Calculated properties

With LDA, we obtain for NaLiNb2O6 (R3, no. 146) a directional harmonic mean hole mass ⟨1/mh*⟩⁻¹ of 2.774 m_0. Calculations on Mo4Te7S (Cm, no. 8) with rev-vdW-DF2 yield a cell parameter a of 28.59 Å, a unit cell dimension b of 3.486 Å, a c of 6.032 Å, a mass density of 7.396 g/cm^3, a mean nearest-neighbour distance of 2.651 Å and a β angle of the conventional unit cell of 102.1 °. Calculations on Hf2Ti2AlN3 (P-3m1, no. 164) ((0001) in-plane biaxial strain of +1.5%) with PET-MAD-S 1.6 (machine-learned potential) yield a strain energy of 6.247 meV per atom and a mean biaxial stress (tension positive) of 5.179 GPa. In experiments on NbO2 (P42/mnm), the formation enthalpy is -797 kJ/mol, or -2.75 eV/atom (rutile type). Calculations on rutile NbO2 with LAK (remark: doubtful: it includes the strain energy of another functional's geometry) yield a formation energy per atom of -2.85 eV atom⁻¹. Calculations on a freestanding sheet of Cd3ZnF8 with LDA yield an effective mass of electrons of 0.56 m_0. Calculations on KNaH2Te2 (Pm, no. 6) with HSE06@PBE yield a calculated VBM–CBM gap of 2.91 eV. With PBEsol, we obtain for Zn3WN4 (Pmn21, no. 31) a directional harmonic mean hole mass ⟨1/mh*⟩⁻¹ of 1.353 m_0. With GW (G0W0 from PBEsol), we obtain for ZrSiC2 (P63mc) a calculated VBM–CBM gap of 1.14 eV.